Calculations on an O atom (bonded to Mo, and to Ru of the surface; one of 2 alike) of intact adsorbed MoO2Cl2 on bare (0001)-oriented ruthenium surface (surface coverage 0.99 nm⁻²) with r2SCAN+rVV10 (remark: partly dissociated, with a bond stretched by over 18%; at best metastable, as a reacted form is lower) yield a d_O-Mo of 1.79 Å, a bond length between adsorbate O and surface Ru of 2.08 Å and a z − z(top heavy atom of the adsorbate-free surface) of 2.2 Å.
With PBE0-D3(BJ)//ωB97X-D3(BJ), we obtain for the gas-phase dissociative ionization e⁻ + GaH(OiPr) → Ga(OiPr) + H⁺ + 2 e⁻ (remark: not checked against measurements) a minimum energy thermochemically required for the reaction at 0 K of 14.68 eV.
Calculations on the N-for-O substitution in amorphous In-Zn oxide with 1 In to every 2 Zn (on a fourfold-coordinated O site with Zn (1.92, 1.99, 2.06 Å) and In (2.28 Å) neighbors in the pristine host) with r²SCAN (remark: a learned potential made the glass; not checked against measurements, and a related check on crystals missed; a single hole may be bound too weakly; one site in one model) yield an effective U of the defect of -0.06 eV.
With B3LYP-D4/C-PCM with no outer waters, we obtain for [Y(OH)(H2O)7]²⁺(aq) (dodecahedral geometry, singlet state) an Y–O distance to the hydroxido ligand of 2.164 Å, a length of the shortest Y–OH₂ bond of 2.419 Å and an Y–H2O bond length (max) of 2.470 Å.
With HSE, we obtain for the Zn_{Al} defect in luzonite-type Ga0.75Al0.25As (ordered phase of the alloy) a nearest-neighbour Zn–As distance, charge state -1 of 2.44 Å and a distance of the Zn atom from the lattice site, charge -1 of 0.00 Å.
With rev-vdW-DF2 with HSE06 band edges, we obtain for Re on C's site in 4H-SiC [P63mc] (on the 2a site with 4 Si neighbours at a mean 1.89 Å, with the pure elements as reservoirs) (remark: not converged with the cell's size; not checked against measurements) a formation energy ΔEf with the Fermi level at the center of the bandgap of 7.99 eV and a lowest-formation-energy charge state at midgap of 1 e.
With HSE06 on r2SCAN geometries, we obtain for an In atom (bonded to 5 O; to 6 O without the defect; 2.49 Å from the defect) at an O vacancy holding two H (charge 0; as two H on metals; the missing O was bonded to 1 In, 1 Ga and 1 Zn; nearest metals Ga at 1.9 Å, Zn at 2.3 Å, In at 2.5 Å, Ga at 2.8 Å and Ga at 3.1 Å) in amorphous InGaZnO4 (remark: such values missed their lab check, which had only other elements; a learned potential made the glass; includes a lasting rearrangement of the glass) a ¹¹⁵In quadrupolar coupling constant C_Q of 268 MHz.
Calculations on the gas-phase reaction ZnF2 → ZnF + F with a collision-limit estimate on PBE0-D3(BJ) (remark: not checked against measurements) yield an upper-limit estimate of log10(k∞ / s⁻¹) at T = 200 °C of -36.0, an upper-limit estimate of log10(k∞ / s⁻¹) at T = 300 °C of -26.7 and an upper-limit estimate of log10(k∞ / s⁻¹) at T = 400 °C of -20.2.
With ωB97X-D3(BJ), we obtain for gaseous TaO(NH2)⁻ (doublet, anion of: amidooxotantalum) a Hirshfeld atomic charge of Ta of -0.21 e, a Hirshfeld atomic charge of O of -0.52 e, an amido ligand charge (Hirshfeld) of -0.27 e, a Ta Hirshfeld spin population of 0.99, an O Hirshfeld spin population of -0.01 and a sum of Hirshfeld atomic spin populations over the amido ligand of 0.01.
With GGA-PBEsol, we obtain for a single Ti adatom on Cu(111) under 1.5% of biaxial tension (remark: the same calculation in r2SCAN+rVV10 missed its lab check on metal adatoms) an adatom binding energy relative to the free atom (negative = bound) of -3.868 eV.
Calculations on one Kr atom in hydrogenated amorphous silicon carbonitride (SiCN:H) with 21% H (modelled as Si46N32C26H28) with r2SCAN+rVV10 (remark: not checked against measurements; the glass is a bond-switching model; in some cells counted from a lower form of the glass) yield an E_sol (most stable site, vs. free gas, < 0 if bound, median of 5 cells) of -0.27 eV and a dissolution energy at the most favorable site including zero-point energy (referenced to the free gas, negative for binding, median across 5 cells) of -0.26 eV.
Calculations on Br loss from SiBrCH3* to give SiCH3* and Br* on the Si-terminated (10-11) facet of hexagonal-phase MoSi2 with harmonic transition-state theory on r2SCAN+rVV10//rev-vdW-DF2 (remark: the same calculation in rev-vdW-DF2 missed its lab check on barriers; the surface itself rearranges; no saddle, as the path falls straight to the products) yield a log10(k1/s⁻¹), forward step, T = 200 °C of 12.3, a log10(k1/s⁻¹), forward step, T = 300 °C of 12.3, a log10(k1/s⁻¹), forward step, T = 400 °C of 12.3 and a log₁₀(k_−1/s⁻¹), reverse step, per site with θ = 1 for each reacting adsorbate, T = 300 °C of 6.3.
Calculations on wurtzite GaN with Li on 12.5% of the cation sites and Ta on 12.5% of the cation sites (stress-free, one quasi-random Ga36Li6Ta6N48 cell, single domain) with GGA-PBEsol (remark: not checked against measurements; the gap is narrow, which makes responses unsure; functionals disagree widely) yield an e33 piezoelectric coefficient of -0.29 C/m².
Calculations on D022 niobium trialuminide (D0₂₂ phase) with r²SCAN (remark: not checked against measurements) yield a λep of 0.0809, a λtr along the a axis of 0.0772, a transport electron-phonon coupling constant λtr along c of 0.0923 and a logarithmic average phonon frequency ω_log of 31.9 meV.
With ωB97M-V//r2SCAN+rVV10, we obtain for TiCl4 on the GaAs(100) 2×2 reconstruction, As-dimer terminated, one H per dimer (0.78 intact molecules per nm²) (remark: not checked against measurements) an energy of adsorption, negative when adsorption is favorable of -0.81 eV.
With LAK on r2SCAN geometries, we obtain for a Zn atom (neighbours O at 1.96, 1.98, 1.98 and 2.04 Å; H at 1.71 Å; nearest metal Zn at 2.71 Å; 1.71 Å from the defect) at interstitial H (charge 0; as H on metal; nearest metals Zn at 1.7 Å, In at 2.1 Å, Zn at 2.4 Å, Zn at 2.9 Å and In at 3.0 Å) in amorphous In-Zn oxide (In:Zn = 1:1) (remark: a learned potential made the glass; the structure isn't a minimum in HSE06; this form is never the stable one in HSE06) an atomic s spin population ρs in the PAW sphere of -0.013 electrons, a p contribution to the atom's net spin in its projector augmented-wave (PAW) sphere of -0.008 electrons and a d contribution to the atomic spin moment inside the PAW sphere of 0.093 electrons.